Computed values

Q: What does LDA give for a (111) superlattice of perovskite SrTiO3 and CaZrO3 (2 and 2 cation planes in turn, stress-free) (remark: not checked against measurements)?
A: The E_form from 0.5 perovskite-type SrTiO₃ and 0.5 perovskite-type CaZrO₃ is 125.2 meV per formula unit.